With AM05, we obtain for Ta2MoWSi2C6 in Cm (remark: doubtful: it includes the strain energy of another functional's geometry) a mixing enthalpy with respect to P3m1 TaMoSiC3 and P3m1 TaWSiC3 of -1.742 meV/atom.